DFT results

Formula & Space group & Theory & Result \\
\hline
Y$_{4}$SiTe$_{3}$ & Cmmm & r2SCAN+rVV10 & main component V$_{zz}$ of the EFG tensor at Si 0.33 ×10²¹ V/m²; quadrupole asymmetry parameter for silicon 0.31 \\
TaAl$_{10}$ & Fd$\bar{3}$m & DFT-r2SCAN & main component V$_{zz}$ of the EFG tensor at Ta -15.1 ×10²¹ V/m²; quadrupole asymmetry parameter for tantalum 0.00; abs(C$_{Q}$) for Ta 1155 MHz; position of the highest-frequency peak in the tantalum NQR spectrum 247 MHz \\
Hf$_{4}$Ru$_{3}$Pd & Pmmm & DFT-r2SCAN & main component V$_{zz}$ of the EFG tensor at Pd 2.87 ×10²¹ V/m²; quadrupole asymmetry parameter for palladium 0.39; abs(C$_{Q}$) for Pd 45.9 MHz; position of the highest-frequency peak in the palladium NQR spectrum 13.4 MHz \\
Tl$_{2}$U$_{3}$O$_{8}$(IO$_{3}$)$_{4}$ & P$\bar{1}$ & DFT-r2SCAN & main component V$_{zz}$ of the EFG tensor at Tl -3.53 ×10²¹ V/m²; quadrupole asymmetry parameter for thallium 0.58 \\